Calculated properties

Within r²SCAN+rVV10, the reaction [C2H5O]* + HfCl4 → Cl* + [C2H5O]HfCl3* at a full inhibitor layer of ethanol (bound by EtOH → C2H5O* + ½ H2; 5.7 per nm²), less one molecule per cell, on bare Ru(0001) (1.57 nm² cell) (remark: not checked against measurements) is found to have a final-state energy with products adsorbed, relative to reactants at infinite separation of -3.30 eV.
Within rev-vdW-DF2, the surface reaction MoF₂_ads → MoF_ads + F_ads on Mo(110) with 10.7 × 10¹⁴ cm⁻² of preadsorbed C (1.12 nm² of surface per periodic cell) (remark: this method puts whole depositions too far uphill; the surface itself rearranges; the layer rearranges into a higher form than its reference, and a lower one may exist; the layer rearranges into a lower form than its reference; the layer has a lower arrangement that the search missed; may include a further rebuilding of the surface) is found to have an energy change of the surface reaction, each species adsorbed on its own of 0.48 eV.
The reaction [C5H9O2]* + MoCl5 → Cl* + [C5H9O2]MoCl4 at a full inhibitor layer of pivalic acid (bound by tBuCOOH + OH* → C5H9O2* + H2O; 2.8 per nm²), less one molecule per cell, on amorphous SiO2 with 4.1 OH per nm² (1.45 nm² cell) was studied in HSE06-D3(BJ)//r²SCAN+rVV10 (remark: not checked against measurements; one patch of a glass that a learned potential made; the slab has a lower form), where its final-state energy with products adsorbed, relative to reactants at infinite separation equals -0.40 eV and its reaction energy to the fully separated products, referenced to the separated reactants equals 0.09 eV.